When SiH<sub>4</sub>* dissociation to SiH<sub>3</sub>* + H* on Br/Mo(110) with 6.2 Br atoms/nm² (1.12 nm² cell) is calculated with harmonic transition-state theory on r2SCAN+rVV10//rev-vdW-DF2 (remark: the same calculation in rev-vdW-DF2 missed its lab check on clean surfaces' barriers), the log₁₀ of the reaction probability per gas-surface collision at 300 °C, without blocking by the layer is 0.0.